{"formula": "Pd4YAs2", "sg": "Cmmm", "xc": "DFT-r2SCAN", "average atomic basin volume of yttrium from Bader analysis [Å³]": 15.7, "average atomic basin volume of palladium from Bader analysis [Å³]": 18.0, "average atomic basin volume of arsenic from Bader analysis [Å³]": 17.6}
{"formula": "Zn2LiRb3F8", "sg": "P-3m1", "xc": "DFT-r2SCAN", "average atomic basin volume of rubidium from Bader analysis [Å³]": 24.3, "average atomic basin volume of lithium from Bader analysis [Å³]": 3.2, "average atomic basin volume of zinc from Bader analysis [Å³]": 11.1, "average atomic basin volume of fluorine from Bader analysis [Å³]": 16.1}
{"formula": "testibiopalladite (PdSbTe)", "xc": "DFT-r2SCAN", "average atomic basin volume of palladium from Bader analysis [Å³]": 19.4, "average atomic basin volume of antimony from Bader analysis [Å³]": 24.5, "average atomic basin volume of tellurium from Bader analysis [Å³]": 28.3}
{"formula": "MoLa2O5", "sg": "I4/m", "xc": "r2SCAN+U", "average atomic basin volume of lanthanum from Bader analysis [Å³]": 18.4, "average atomic basin volume of molybdenum from Bader analysis [Å³]": 13.0, "average atomic basin volume of oxygen from Bader analysis [Å³]": 14.4}
{"formula": "Rb2(AsF6)Br", "sg": "C2/m", "xc": "DFT-r2SCAN", "average atomic basin volume of rubidium from Bader analysis [Å³]": 28.7, "average atomic basin volume of arsenic from Bader analysis [Å³]": 5.0, "average atomic basin volume of bromine from Bader analysis [Å³]": 50.4, "average atomic basin volume of fluorine from Bader analysis [Å³]": 15.5}
{"formula": "La2CoGa2", "sg": "P-1", "xc": "DFT-r2SCAN", "average atomic basin volume of lanthanum from Bader analysis [Å³]": 24.9, "average atomic basin volume of cobalt from Bader analysis [Å³]": 18.9, "average atomic basin volume of gallium from Bader analysis [Å³]": 24.8}
{"formula": "NiS", "sg": "P63/m", "xc": "DFT-r2SCAN", "average atomic basin volume of nickel from Bader analysis [Å³]": 12.0, "average atomic basin volume of sulfur from Bader analysis [Å³]": 22.7}
{"formula": "Pt2RhSb", "sg": "Cmmm", "xc": "DFT-r2SCAN", "average atomic basin volume of platinum from Bader analysis [Å³]": 17.6, "average atomic basin volume of rhodium from Bader analysis [Å³]": 15.0, "average atomic basin volume of antimony from Bader analysis [Å³]": 15.3}
{"formula": "PaTl2LiTe4", "sg": "P2/m", "xc": "r2SCAN+rVV10", "average atomic basin volume of lithium from Bader analysis [Å³]": 4.3, "average atomic basin volume of thallium from Bader analysis [Å³]": 31.7, "average atomic basin volume of protactinium from Bader analysis [Å³]": 22.4, "average atomic basin volume of tellurium from Bader analysis [Å³]": 43.2}
{"formula": "Al12La", "sg": "I4/mmm", "xc": "DFT-r2SCAN", "average atomic basin volume of lanthanum from Bader analysis [Å³]": 22.5, "average atomic basin volume of aluminum from Bader analysis [Å³]": 17.3}
{"formula": "δ-ZnCl2", "xc": "r2SCAN+rVV10", "average atomic basin volume of zinc from Bader analysis [Å³]": 12.3, "average atomic basin volume of chlorine from Bader analysis [Å³]": 30.1}
{"formula": "Cu2GeTeS2", "sg": "Imm2", "xc": "DFT-r2SCAN", "average atomic basin volume of copper from Bader analysis [Å³]": 14.5, "average atomic basin volume of germanium from Bader analysis [Å³]": 16.4, "average atomic basin volume of tellurium from Bader analysis [Å³]": 32.5, "average atomic basin volume of sulfur from Bader analysis [Å³]": 23.6}
{"formula": "Ce6CO5", "sg": "C2/m", "xc": "DFT-r2SCAN", "average atomic basin volume of cerium from Bader analysis [Å³]": 19.4, "average atomic basin volume of carbon from Bader analysis [Å³]": 16.3, "average atomic basin volume of oxygen from Bader analysis [Å³]": 12.4}
{"formula": "Ga4AgSc5", "sg": "P4/mmm", "xc": "DFT-r2SCAN", "average atomic basin volume of scandium from Bader analysis [Å³]": 12.2, "average atomic basin volume of silver from Bader analysis [Å³]": 26.6, "average atomic basin volume of gallium from Bader analysis [Å³]": 25.4}
{"formula": "NiZrSc4", "sg": "P4/mmm", "xc": "DFT-r2SCAN", "average atomic basin volume of scandium from Bader analysis [Å³]": 17.0, "average atomic basin volume of zirconium from Bader analysis [Å³]": 36.1, "average atomic basin volume of nickel from Bader analysis [Å³]": 26.4}
{"formula": "V10BaO17", "sg": "C2/c", "xc": "r2SCAN+U", "average atomic basin volume of barium from Bader analysis [Å³]": 22.8, "average atomic basin volume of vanadium from Bader analysis [Å³]": 7.7, "average atomic basin volume of oxygen from Bader analysis [Å³]": 12.0}
{"formula": "AuLaSi", "sg": "P63/mmc", "xc": "DFT-r2SCAN", "average atomic basin volume of lanthanum from Bader analysis [Å³]": 21.9, "average atomic basin volume of gold from Bader analysis [Å³]": 26.8, "average atomic basin volume of silicon from Bader analysis [Å³]": 21.5}
{"formula": "Ca2AuZnSn2", "sg": "P-6m2", "xc": "DFT-r2SCAN", "average atomic basin volume of calcium from Bader analysis [Å³]": 14.8, "average atomic basin volume of gold from Bader analysis [Å³]": 30.3, "average atomic basin volume of zinc from Bader analysis [Å³]": 22.6, "average atomic basin volume of tin from Bader analysis [Å³]": 33.5}
{"formula": "RhGeS3", "sg": "C2/m", "xc": "r2SCAN+rVV10", "average atomic basin volume of rhodium from Bader analysis [Å³]": 15.8, "average atomic basin volume of germanium from Bader analysis [Å³]": 13.0, "average atomic basin volume of sulfur from Bader analysis [Å³]": 23.8}
{"formula": "Rh2NbYSb2", "sg": "Pmn21", "xc": "DFT-r2SCAN", "average atomic basin volume of yttrium from Bader analysis [Å³]": 15.2, "average atomic basin volume of niobium from Bader analysis [Å³]": 15.6, "average atomic basin volume of rhodium from Bader analysis [Å³]": 21.6, "average atomic basin volume of antimony from Bader analysis [Å³]": 26.6}
{"formula": "Pt5Ce3Si", "sg": "Imma", "xc": "DFT-r2SCAN", "average atomic basin volume of cerium from Bader analysis [Å³]": 18.7, "average atomic basin volume of platinum from Bader analysis [Å³]": 22.7, "average atomic basin volume of silicon from Bader analysis [Å³]": 10.7}
{"formula": "GaZn3Sr3", "sg": "C2/m", "xc": "DFT-r2SCAN", "average atomic basin volume of strontium from Bader analysis [Å³]": 22.9, "average atomic basin volume of zinc from Bader analysis [Å³]": 32.5, "average atomic basin volume of gallium from Bader analysis [Å³]": 28.9}
{"formula": "C3H10Cd2N2Se2", "sg": "Cmc21", "xc": "r2SCAN+rVV10", "average atomic basin volume of nitrogen from Bader analysis [Å³]": 14.0, "average atomic basin volume of hydrogen from Bader analysis [Å³]": 6.2, "average atomic basin volume of cadmium from Bader analysis [Å³]": 20.7, "average atomic basin volume of carbon from Bader analysis [Å³]": 8.1, "average atomic basin volume of selenium from Bader analysis [Å³]": 36.2}
{"formula": "C17H15BrO4", "sg": "Pc", "xc": "r2SCAN+rVV10", "average atomic basin volume of carbon from Bader analysis [Å³]": 9.8, "average atomic basin volume of hydrogen from Bader analysis [Å³]": 6.6, "average atomic basin volume of oxygen from Bader analysis [Å³]": 14.7, "average atomic basin volume of bromine from Bader analysis [Å³]": 35.0}